Q: What does r²SCAN give for a Ti atom (bonded to 5 N at 2.03 to 2.14 Å; 2.1 Å from the defect's centre; in the electrode's outer plane) at an O vacancy (2.0 Å into the amorphous HfO2 from the electrode's outer plane) in a stack of TiN(001)/a-HfO₂/TiN(001) stack (remark: one small model of the interface; the stack has a lower, rebuilt form)?
A: The Bader charge of Ti (ground state) is 1.53 e.